DFT results

- O-covered NiAl(110) at a coverage of 13.0 O atoms/nm², starting from the clean surface, surface unit cell of 0.92 nm²: r2SCAN+rVV10 (remark: a rebuilt layer, which a real surface needn't reach; r2SCAN+rVV10's magnetism here may be an artefact) mean Bader charge before the modification (lifted surface Al bonded to 4 O of the added atoms) 1.88 e, mean Bader charge after the modification (lifted surface Al bonded to 4 O of the added atoms) 2.57 e
- initially bare Ag(100), after adsorbing 12.0 Cl per nm², 1.33 nm² cell: r2SCAN+rVV10 (remark: a rebuilt layer, which a real surface needn't reach) mean Bader charge before the modification (lifted surface Ag bonded to 3 Cl of the added atoms) -0.02 e, mean Bader charge after the modification (lifted surface Ag bonded to 3 Cl of the added atoms) 0.51 e, mean length of the intact back bonds to Ag before the modification (lifted surface Ag bonded to 3 Cl of the added atoms) 2.882 Å, mean length of the intact back bonds to Ag after the modification (lifted surface Ag bonded to 3 Cl of the added atoms) 2.987 Å
- surface obtained by adsorbing 0.9 HCl per nm² on bare a-Al2O3, surface unit cell of 1.11 nm²: r2SCAN+rVV10 (remark: a rebuilt layer, which a real surface needn't reach; one patch of a glass that a learned potential made) mean Bader charge before the modification (surface O bonded to 1 H of the added atoms) -1.68 e, mean Bader charge after the modification (surface O bonded to 1 H of the added atoms) -1.48 e, mean length of the intact back bonds to Al before the modification (surface O bonded to 1 H of the added atoms) 1.719 Å, mean length of the intact back bonds to Al after the modification (surface O bonded to 1 H of the added atoms) 1.856 Å
- O-covered TiN(100) at a coverage of 11.2 O atoms/nm², starting from the clean surface, surface unit cell of 0.71 nm²: r2SCAN+rVV10 (remark: a rebuilt layer, which a real surface needn't reach; the slab may be too thin) mean Bader charge before the modification (lifted surface Ti bonded to 4 O of the added atoms) 1.84 e, mean Bader charge after the modification (lifted surface Ti bonded to 4 O of the added atoms) 2.22 e, mean length of the intact back bonds to N before the modification (lifted surface Ti bonded to 4 O of the added atoms) 2.117 Å, mean length of the intact back bonds to N after the modification (lifted surface Ti bonded to 4 O of the added atoms) 1.863 Å
- hydroxylated anatase TiO2(001) with 4.7 singly coordinated OH per nm², after adsorbing 6.2 HCl per nm², surface unit cell of 1.28 nm²: r2SCAN+rVV10 mean Bader charge before the modification (surface Ti bonded to 1 Cl of the added atoms) 2.31 e, mean Bader charge after the modification (surface Ti bonded to 1 Cl of the added atoms) 2.33 e, mean length of the intact back bonds to O before the modification (surface Ti bonded to 1 Cl of the added atoms) 1.911 Å, mean length of the intact back bonds to O after the modification (surface Ti bonded to 1 Cl of the added atoms) 1.921 Å
- reconstructed, initially bare β-Ga2O3(010) surface with 0.7 HCl/nm² adsorbed, surface unit cell of 1.37 nm²: r2SCAN+rVV10 (remark: a rebuilt layer, which a real surface needn't reach) mean Bader charge before the modification (surface O bonded to 1 H of the added atoms) -1.32 e, mean Bader charge after the modification (surface O bonded to 1 H of the added atoms) -1.32 e, mean length of the intact back bonds to Ga before the modification (surface O bonded to 1 H of the added atoms) 1.848 Å, mean length of the intact back bonds to Ga after the modification (surface O bonded to 1 H of the added atoms) 1.874 Å
- initially bare α-quartz SiO2(0001), closed by siloxane bridges, after adsorbing 0.7 HF per nm², 1.44 nm² cell: r2SCAN+rVV10 (remark: a rebuilt layer, which a real surface needn't reach) mean Bader charge before the modification (surface Si bonded to 1 F of the added atoms) 3.35 e, mean Bader charge after the modification (surface Si bonded to 1 F of the added atoms) 3.37 e, mean length of the intact back bonds to O before the modification (surface Si bonded to 1 F of the added atoms) 1.607 Å, mean length of the intact back bonds to O after the modification (surface Si bonded to 1 F of the added atoms) 1.606 Å
- bare Mo(100) following sulfur adsorption, 10.1 × 10¹⁴ cm⁻² S added, surface unit cell of 0.79 nm²: r2SCAN+rVV10 (remark: r2SCAN+rVV10's magnetism here may be an artefact) mean Bader charge before the modification (surface Mo bonded to 4 S of the added atoms) -0.10 e, mean Bader charge after the modification (surface Mo bonded to 4 S of the added atoms) 0.70 e, mean length of the intact back bonds to Mo before the modification (surface Mo bonded to 4 S of the added atoms) 2.713 Å, mean length of the intact back bonds to Mo after the modification (surface Mo bonded to 4 S of the added atoms) 2.923 Å